compound & space group & method & largest site-resolved magnetic moment [μB] & magnetization [T] & absolute spin polarisation at the Fermi level [%] & energy advantage of parallel spin alignment over the best alternative arrangement [meV per magnetic atom] \\
\hline
manganese nitride MnN$_2$ & Pa$\bar{3}$ & r²SCAN & 2.92 & 1.36 & 3 & 58 \\